Computed values

tetragonal tin(II) oxide, Hᵢ-Na(Sn), charge 0, atom: Na with 4 O at 2.23 to 2.44 Å and 1 H at 2.34 Å, part of the defect by r2SCAN ΔSCF (remark: such values missed their lab check, which had only other elements) => Na 1s core-level binding energy shift relative to substitutional Na on the Sn site in charge state -1 0.30 eV, initial-state contribution to the Na 1s core-level shift relative to substitutional Na on the Sn site in charge state -1 0.31 eV, core-hole screening contribution to the Na 1s binding-energy shift with respect to substitutional Na_Sn with charge -1 -0.01 eV